Zn7S4Se2Te (R3m), Bi substituting for Zn (site 5 of 7), 1 in 21 / GGA-PBEsol / substitution energy 2.70 eV
GaAl3O6 (R3), Zn substituting for Al (site 1 of 3), 1 in 12 / GGA-PBE (remark: doubtful: it includes the strain energy of another functional's geometry) / substitution energy 6.02 eV
rhombohedral ordered Ta$_{0.8}$Nb$_{0.2}$C (R$\bar{3}$m, rhombohedral), substitutional Si impurity at the C site (site 2 of 3), substituted fraction x = 1/20 / GGA-PBEsol / substitution energy 3.63 eV
InAl2Sb3 (P1), Zn substituting for Al (site 4 of 4), 1 in 8 / PW91 (remark: doubtful: it includes the strain energy of another functional's geometry) / substitution energy 0.55 eV
rhombohedral CIn$_{2}$Te (R3m, rhombohedral), substitutional N impurity at the C site, substituted fraction x = 1/7 / WC (remark: doubtful: it includes the strain energy of another functional's geometry) / substitution energy -1.40 eV
stannite-type Cu$_{2}$FeGeS$_{4}$, substitutional Nb impurity at the Ge site, substituted fraction x = 1/4 / SevenNet-0 (machine-learned potential) (remark: not the ground state) / substitution energy -0.80 eV
rhombohedral lithium trichlorostannate (LiSnCl$_{3}$) (R3c, rhombohedral), substitutional Hg impurity at the Li site, substituted fraction x = 1/6 / SCAN (remark: doubtful: it includes the strain energy of another functional's geometry) / substitution energy 4.18 eV
tetragonal BS$_{4}$V (I$\bar{4}$, tetragonal), substitutional Mo impurity at the vanadium site, substituted fraction x = 1/5 / PET-OMat-S (machine-learned potential) / substitution energy 0.63 eV